First-principles data

a-SiO<sub>2</sub> with a surface OH coverage of 4.1 per nm², reaction Mo(cht)(CO)3 → Mo(cht)(CO)2* + CO (Mo(cht)(CO)3 = tricarbonyl(cycloheptatriene)molybdenum) at a full inhibitor layer of trimethoxy(propyl)silane (bound by Si(nPr)(OMe)3 + H* → SiC5H13O2* + CH4O; 2.8 per nm²), less one molecule per cell,, supercell area of 1.45 nm²
functional: rev-vdW-DF2//r2SCAN+rVV10
remark: not checked against measurements; from a constrained structure, not a true saddle; one patch of a glass that a learned potential made; the slab has a lower form
TS energy relative to separated reactants: 0.71 eV
E<sub>a</sub> from the adsorbed state: 1.58 eV
change in transition-state energy due to the inhibitor (inhibited − uninhibited, most favorable site on each): -0.12 eV

equilibrium C<sub>10</sub>H<sub>15</sub>N<sub>2</sub>O<sub>8</sub>⁻(aq) ⇌ C<sub>10</sub>H<sub>14</sub>N<sub>2</sub>O<sub>8</sub>²⁻(aq) + H⁺(aq), ligand, in any protonation state: ethylenediaminetetraacetate
functional: r2SCAN-D4/SMD//B3LYP-D4 with 12 explicit outer waters
remark: the method's mean absolute error on like measurements is 2.0 log units
acidity constant pK_a at 25 °C: 3.4